When a shorted capacitor of tetragonal (P4mm) PbTiO3 (001) between Pt(001) electrodes (17 cation planes thick, ending in TiO2, fcc Pt strained to fit the film, abrupt single-domain model, with Hf in place of all the outermost cations at its top interface, polarized away from the top interface) is calculated with PBEsol on r2SCAN+rVV10 geometries (remark: not checked against measurements), the normal component of the electric field within the film (negative if directed against the polarisation) is -0.3 MV/cm.

When a short-circuited TiN(111)/Hf₀.₅Zr₀.₅O₂(001)/TiN(111) capacitor with a polar Pca2_1 film and Ti-terminated electrodes (t = 8 cation layers, ordered alloy, B1 TiN strain-matched to the film, abrupt monodomain model, P = 0 for cubic fluorite, 1/2 excess O per outermost cation at the top interface, P pointing from top to bottom) is calculated with PBEsol on r2SCAN+rVV10 geometries (remark: not checked against measurements; the film became distorted at an interface), the normal component of the electric field within the film (negative if directed against the polarisation) is -0.6 MV/cm.

We ran RPBE on r2SCAN+rVV10 geometries on a shorted capacitor of tetragonal (P4mm) PbTiO3 (001) between RuO2-ended SrRuO3(001) electrodes (17 cation planes thick, ending in PbO, cubic perovskite SrRuO3 strained to fit the film, abrupt single-domain model, with Sr in place of all the outermost cations at its top interface, polarized toward the top interface) (remark: not checked against measurements; carriers spilled into the film in r2SCAN+rVV10, so barriers and fields reflect a pinned band edge, not the interface) and found that its normal component of the electric field within the film (negative if directed against the polarisation) is -4.0 MV/cm.

When a shorted capacitor of polar (Pca21) ZrO2 (111) between Si-ended CoSi2(111) electrodes (6 cation planes thick, fluorite-type CoSi2 strained to fit the film, abrupt single-domain model, polarization counted from cubic fluorite) is calculated with r2SCAN+rVV10 (remark: not checked against measurements), the normal component of the electric field within the film (negative if directed against the polarisation) is 0.5 MV/cm.

When a ferroelectric o-phase (Pca21) Hf₀.₅Zr₀.₅O₂ (001) layer between two grounded W (110) contacts (8 cation planes thick, ordered alloy, bcc W strained to fit the film, abrupt single-domain model, polarization counted from cubic fluorite, with Ta in place of all the outermost cations and 1/2 O added for each outermost cation at its top interface, polarized toward the top interface) is calculated with RPBE on r2SCAN+rVV10 geometries (remark: not checked against measurements), the normal component of the electric field within the film (negative if directed against the polarisation) is -1.9 MV/cm.

We ran r2SCAN+rVV10 on a shorted SrRuO₃(001)/KNbO₃(001)/SrRuO₃(001) MFM stack (tetragonal P4mm ferroelectric, SrO electrode termination) (single-domain NbO₂-terminated slab, 17 cation layers thick, cubic perovskite SrRuO₃ constrained to the slab's in-plane lattice, abrupt contacts) (remark: not checked against measurements; carriers spilled into the film in r2SCAN+rVV10, so barriers and fields reflect a pinned band edge, not the interface) and found that its normal component of the electric field within the film (negative if directed against the polarisation) is -2.0 MV/cm.

When a ferroelectric o-phase (Pca21) Hf₀.₅Zr₀.₅O₂ (001) layer between two grounded Mo (110) contacts (8 cation layers, chemically ordered alloy, body-centered cubic Mo strained into lattice match with the film, sharp-interface monodomain model, P relative to Fm-3m fluorite, top-interface F excess of 1/2 per terminating cation, polarized from top to bottom) is calculated with r2SCAN+rVV10 (remark: not checked against measurements), the normal component of the electric field within the film (negative if directed against the polarisation) is 0.6 MV/cm.

When a w-AlN(0001) capacitor with SrO-terminated SrVO₃(001) electrodes under short-circuit boundary conditions (8 cation planes thick, cubic perovskite SrVO3 strained to fit the film, single domain) is calculated with RPBE on r2SCAN+rVV10 geometries (remark: not checked against measurements; an electrode reconstructed; an interface reacted; sensitive to spin; a band edge is near the Fermi level in r2SCAN+rVV10, so carriers may spill into the film), the normal component of the electric field within the film (negative if directed against the polarisation) is -23.8 MV/cm.

We ran PBEsol on r2SCAN+rVV10 geometries on a shorted capacitor of polar (Pca21) Hf0.5Zr0.5O2 (001) between Ta-ended TaC(111) electrodes (8 cation planes thick, ordered alloy, rock-salt TaC strained to fit the film, abrupt single-domain model, polarization counted from cubic fluorite) (remark: not checked against measurements) and found that its normal component of the electric field within the film (negative if directed against the polarisation) is 3.0 MV/cm.

We ran PBEsol on r2SCAN+rVV10 geometries on a shorted SrRuO₃(001)/BaTiO₃(001)/SrRuO₃(001) MFM stack (tetragonal P4mm ferroelectric, RuO₂ electrode termination) (single-domain BaO-terminated slab, 13 cation layers thick, cubic perovskite SrRuO₃ constrained to the slab's in-plane lattice, abrupt contacts) (remark: not checked against measurements; sensitive to spin; a band edge may be pinned at the Fermi level) and found that its normal component of the electric field within the film (negative if directed against the polarisation) is -2.0 MV/cm.

We ran TASK on r2SCAN+rVV10 geometries on a ferroelectric o-phase (Pca21) Hf₀.₅Zr₀.₅O₂ (001) layer between two grounded Pd (111) contacts (8 cation layers thick, ordered alloy, fcc Pd strained to match the film, abrupt interfaces, single domain, polarization relative to cubic fluorite) (remark: not checked against measurements; the electrode is strained by up to 5.4%) and found that its normal component of the electric field within the film (negative if directed against the polarisation) is 2.1 MV/cm.

When a shorted capacitor of wurtzite GaN (0001) between Si-ended CoSi2(111) electrodes (8 cation planes thick, fluorite-type CoSi2 strained to fit the film, abrupt single-domain model) is calculated with LDA on r2SCAN+rVV10 geometries (remark: not checked against measurements; an electrode reconstructed; a band edge is near the Fermi level in r2SCAN+rVV10, so carriers may spill into the film), the normal component of the electric field within the film (negative if directed against the polarisation) is 4.5 MV/cm.

We ran TASK on r2SCAN+rVV10 geometries on a ferroelectric o-phase (Pca21) ZrO₂ (001) layer between two grounded Zr (0001) contacts (single-domain film of 8 cation planes, atomically sharp contacts to hcp zirconium strained to match it, polarization with respect to the cubic fluorite phase) (remark: not checked against measurements; the electrode is strained by up to 6.2%; an electrode reconstructed) and found that its normal component of the electric field within the film (negative if directed against the polarisation) is 0.8 MV/cm.

When a short-circuited metal-ferroelectric-metal capacitor with (001)-oriented Pca21 Hf₀.₅Zr₀.₅O₂ and IrAl(110) electrodes (8-cation-plane slab with ordered cations, IrAl in the CsCl structure epitaxially strained to the slab, atomically abrupt contacts, no domain walls, zero of polarization at cubic fluorite) is calculated with LDA on r2SCAN+rVV10 geometries (remark: not checked against measurements), the normal component of the electric field within the film (negative if directed against the polarisation) is 0.0 MV/cm.

When a short-circuited HfN(111)/Al₀.₆₇Sc₀.₃₃N(0001)/HfN(111) capacitor with a wurtzite film and Hf-terminated electrodes (single-domain film of 8 cation layers, zigzag-chain ordering of the minority cation, abrupt interfaces, rocksalt HfN coherently strained to the film) is calculated with TASK on r2SCAN+rVV10 geometries (remark: not checked against measurements; a band edge is near the Fermi level in r2SCAN+rVV10, so carriers may spill into the film), the normal component of the electric field within the film (negative if directed against the polarisation) is -2.7 MV/cm.

When a tetragonal BaTiO₃(001) thin film (space group P4mm) with platinum (001) top and bottom electrodes shorted together (9 cation planes thick, ending in TiO2, fcc Pt strained to fit the film, abrupt single-domain model, polarity named as it started) is calculated with TASK on r2SCAN+rVV10 geometries (remark: not checked against measurements; the film is so thin that its interfaces distort its middle; the film lost most of its polarization as it relaxed; carriers spilled into the film in r2SCAN+rVV10, so barriers and fields reflect a pinned band edge, not the interface), the normal component of the electric field within the film (negative if directed against the polarisation) is -0.4 MV/cm.

We ran TASK on r2SCAN+rVV10 geometries on a tetragonal BaTiO₃(001) thin film (space group P4mm) with palladium (001) top and bottom electrodes shorted together (film: 16 cation layers, terminations: TiO₂ (bottom) and BaO (top), electrodes: fcc Pd strained to the film, model: abrupt single-domain, polarization: up, spontaneously reversed from down) (remark: not checked against measurements) and found that its normal component of the electric field within the film (negative if directed against the polarisation) is 0.3 MV/cm.

We ran r2SCAN+rVV10 on a wurtzite-phase Ga₀.₆₇Sc₀.₃₃N(0001) layer between two aluminum (111) contacts held at the same potential (8 cation planes thick, ordered alloy with zigzag chains of the rarer cation, fcc Al strained to fit the film, single domain) (remark: not checked against measurements; an electrode reconstructed; an interface reacted) and found that its normal component of the electric field within the film (negative if directed against the polarisation) is 1.5 MV/cm.

We ran r2SCAN+rVV10 on a wurtzite-phase Al₀.₆₇Sc₀.₃₃N(0001) layer between two aluminum (111) contacts held at the same potential (8 cation planes thick, ordered alloy with zigzag chains of the rarer cation, fcc Al strained to fit the film, abrupt single-domain model, with 1/3 N removed for each outermost cation at its top interface, polarized toward the top interface) (remark: not checked against measurements; an electrode reconstructed) and found that its normal component of the electric field within the film (negative if directed against the polarisation) is -1.9 MV/cm.

When a short-circuited MoN(0001)/ZrO₂(001)/MoN(0001) capacitor with a polar Pca2_1 film and N-terminated electrodes (single-domain slab with 8 cation planes, MoN in the NiAs structure strained to fit it, atomically abrupt interfaces, polarization measured from the cubic fluorite structure) is calculated with r2SCAN+rVV10 (remark: not checked against measurements; the electrode is strained by up to 7.6%; an electrode reconstructed), the normal component of the electric field within the film (negative if directed against the polarisation) is 8.6 MV/cm.

We ran TASK on r2SCAN+rVV10 geometries on a shorted capacitor of polar (Pca21) HfO2 (001) between Al(111) electrodes (8 cation planes thick, fcc Al strained to fit the film, abrupt single-domain model, polarization counted from cubic fluorite) (remark: not checked against measurements; the electrode is strained by up to 7.3%) and found that its normal component of the electric field within the film (negative if directed against the polarisation) is 0.8 MV/cm.

We ran r2SCAN+rVV10 on a shorted capacitor of wurtzite AlN (0001) between IrAl(110) electrodes (8 cation planes thick, CsCl-type IrAl strained to fit the film, abrupt single-domain model) (remark: not checked against measurements; the electrode is strained by up to 5.8%; sensitive to the k-mesh) and found that its normal component of the electric field within the film (negative if directed against the polarisation) is 0.2 MV/cm.

We ran r2SCAN+rVV10 on a shorted capacitor of polar (Pca21) Hf0.5Zr0.5O2 (111) between Ru(0001) electrodes (6 cation planes thick, ordered alloy, hcp Ru strained to fit the film, abrupt single-domain model, polarization counted from cubic fluorite, with Al in place of all the outermost cations and 1/2 O removed for each outermost cation at its top interface, polarized away from the top interface) (remark: not checked against measurements) and found that its normal component of the electric field within the film (negative if directed against the polarisation) is 0.3 MV/cm.

When a shorted capacitor of polar (Pca21) Hf0.5Zr0.5O2 (001) between Si-ended WSi2(001) electrodes (8 cation planes thick, ordered alloy, tetragonal WSi2 strained to fit the film, abrupt single-domain model, polarization counted from cubic fluorite) is calculated with LDA on r2SCAN+rVV10 geometries (remark: not checked against measurements), the normal component of the electric field within the film (negative if directed against the polarisation) is 3.1 MV/cm.